crystal, system, functional, remark, result
clean GaAs(110) slab, "F atom (bonded to Mo; one of 6 alike) of intact adsorbed MoF6, surface concentration Γ = 0.74 nm⁻²", PBEsol ΔSCF on r²SCAN+rVV10 geometries, "not checked against measurements; less sure, as electrons probably drifted into a level that the hole pulls down", F 1s BE shift (reference: F attached to Mo in MoF6 vapor) -3.48 eV
bare (111) slab of bixbyite-phase In2O3, "F atom (bonded to 2 In of the surface) of reacted SiF4 (split into F3Si (on O) and F (on In)), surface concentration Γ = 0.56 nm⁻²", PBEsol ΔSCF on r²SCAN+rVV10 geometries, not checked against measurements; other products may be lower, F 1s BE shift (reference: F attached to Si in SiF4 vapor) -5.88 eV
hydroxyl-covered (0001) face of alpha-Al2O3 bearing 15.3 bridged OH groups per square nanometre, "F atom (in a molecule with no bond to the surface; bonded to C; one of 6 alike) of intact adsorbed hexafluoroacetylacetone (enol), surface concentration Γ = 0.73 nm⁻²", HSE06 ΔSCF on r²SCAN+rVV10 geometries, "not checked against measurements; at best metastable, as a reacted form is lower; less sure, as electrons probably drifted into a level that the hole pulls down", "ΔE_B(F 1s) vs. F bonded to C in gas-phase Hhfac, mean of 6 alike atoms -0.97 eV"
pristine aluminum (111) substrate, "F atom (bonded to C; F-C 1.34 Å; one of 2 alike) of intact adsorbed hexafluorobutadiene, surface concentration Γ = 0.91 nm⁻²", PBEsol ΔSCF on r²SCAN+rVV10 geometries, "not checked against measurements; at best metastable, as a reacted form is lower", "E_B(F 1s) plus adsorbate-free surface work function, minus E_B of F bonded to C in gaseous C4F6 (F–C 1.35 Å) -2.71 eV"
hydroxyl-covered monoclinic HfO2(-111) with OH densities of 2.3 nm⁻² (terminal) and 2.3 nm⁻² (bridging), "F atom (bonded to S; 2.6 Å above the adsorbate-free surface's top heavy atom) of intact adsorbed SF4, surface concentration Γ = 0.76 nm⁻²", PBEsol ΔSCF on r²SCAN+rVV10 geometries, "not checked against measurements; partly dissociated, with a bond stretched by over 18%; at best metastable, as a reacted form is lower", F 1s core-level shift relative to F bonded to S in gas-phase SF4 (heavy-atom neighbor at 1.56 Å) -2.65 eV
clean m-ZrO2(-111), "F atom (bonded to Zr of the surface) of the adsorbed product of the step WF5* → WF4* + F* (earlier: WF6 dissociates at its bond to F), surface concentration Γ = 0.75 nm⁻²", r²SCAN ΔSCF on r²SCAN+rVV10 geometries, not checked against measurements; the product may have lower forms, "F 1s BE shift (reference: F attached to W in WF6 vapor) -4.66 eV; F 1s BE shift, initial-state part (reference: F bonded to W in gas-phase WF6) -3.21 eV; final-state contribution to the F 1s core-level shift relative to F bonded to W in gas-phase WF6 -1.45 eV"
adsorbate-free hexagonal La2O3(0001), "F atom (bonded to 2 La of the surface) of reacted ClF3 (split into ClF (on La) and 2 × F (on La)), surface concentration Γ = 0.83 nm⁻²", r²SCAN ΔSCF on r²SCAN+rVV10 geometries, "not checked against measurements; other products may be lower; a little less sure, as it converged slowly", F 1s binding energy shift with respect to the mean F bonded to Cl in the free ClF3 molecule (3 atoms) -4.58 eV; ΔE_FS(F 1s) relative to the mean over 3 F atoms bonded to Cl in gaseous ClF3 -1.75 eV
"bare NiSi(010), in the setting Pnma, whose b is the shortest axis", "F atom (bonded to S; one of 3 alike) of intact adsorbed SF4, coverage 0.89 per nm²", r²SCAN ΔSCF on r²SCAN+rVV10 geometries, "not checked against measurements; the thin slab distorts; the surface is metastable, as it has a lower form; at best metastable, as a reacted form is lower", "ΔE_B(F 1s) + Φ(adsorbate-free surface), relative to the average over 3 F bonded to S in gaseous SF4 -4.52 eV; initial-state part of the F 1s shift (relative to F bonded to S in gaseous SF4, a mean over 3 such atoms, after adding the adsorbate-free surface's work function) -1.40 eV; final-state (screening) part of the F 1s shift (relative to F bonded to S in gaseous SF4, a mean over 3 such atoms, after adding the adsorbate-free surface's work function) -3.12 eV"
"Si0.5Ge0.5(100) with Si–OH and Ge–H on every dimer, alternating sides along the dimer row", "F atom (in C4F6; bonded to C; F-C 1.31 Å; one of 3 alike) of reacted hexafluorobutadiene (inserted into a surface Ge-Si bond), surface concentration Γ = 0.82 nm⁻²", HSE06 ΔSCF on r²SCAN+rVV10 geometries, "not checked against measurements; one random arrangement of the alloy; other products may be lower; less sure, as electrons probably drifted into a level that the hole pulls down", F 1s binding energy shift with respect to the mean F bonded to C in the free C4F6 molecule (6 atoms) -1.42 eV
"bare, distorted (100) surface of cubic TaN", "F atom (bonded to Si) of intact adsorbed SiF4, surface concentration Γ = 0.65 nm⁻²", RPBE ΔSCF on r²SCAN+rVV10 geometries, "not checked against measurements; the thin slab distorts; the surface is metastable, as it has a lower form; partly dissociated, with a bond stretched by over 18%; the slab is probably too thin, so it may be 0.4 eV off", ΔBE(F 1s) vs. F bonded to Si in SiF4(g) (adsorbate-free surface work function Φ added) -5.18 eV
pristine cobalt (0001) substrate, "F atom (in F5W; bonded to W) of the adsorbed product of the step WF6 → WF5* + F*, surface concentration Γ = 1.19 nm⁻²", r²SCAN ΔSCF on r²SCAN+rVV10 geometries, not checked against measurements; the product may have lower forms, "ΔBE(F 1s) vs. F bonded to W in WF6(g) (adsorbate-free surface work function Φ added) -4.13 eV; F 1s BE shift, initial-state part (adsorbate-free surface WF added, reference: F bonded to W in gas-phase WF6) -1.48 eV; F 1s BE shift due to final-state effects, referenced to F bound to W in WF6 vapor (WF of the adsorbate-free surface added to the BE) -2.65 eV"
clean In0.5Ga0.5As(110) slab, "F atom (in F3S, which has no bond to the surface; bonded to S; F-S 1.57 Å; one of 2 alike) of reacted SF6 (split into F3S (with no bond to the surface), F (on In), F (on As) and F (on Ga)), surface concentration Γ = 0.69 nm⁻²", HSE06 ΔSCF on r²SCAN+rVV10 geometries, "not checked against measurements; the alloy is an ordered stand-in; other products may be lower; less sure, as electrons probably drifted into a level that the hole pulls down; a charge-transfer final state, so the main line may lie higher", F 1s BE shift (reference: F attached to S in SF6 vapor) -1.81 eV
"Ir(111), with a quarter layer of O in fcc hollows (2×2)", "F atom (bonded to Ta; F-Ta 1.85 Å; one of 2 alike) of intact adsorbed TaF5, coverage 0.98 per nm²", r²SCAN ΔSCF on r²SCAN+rVV10 geometries, not checked against measurements; a bond of the surface opens, "ΔE_B(F 1s) + Φ(adsorbate-free surface), relative to the average over 5 F bonded to Ta in gaseous TaF5 -3.12 eV; initial-state part of the F 1s shift (relative to F bonded to Ta in gaseous TaF5, a mean over 5 such atoms, after adding the adsorbate-free surface's work function) -1.15 eV; final-state (screening) part of the F 1s shift (relative to F bonded to Ta in gaseous TaF5, a mean over 5 such atoms, after adding the adsorbate-free surface's work function) -1.97 eV"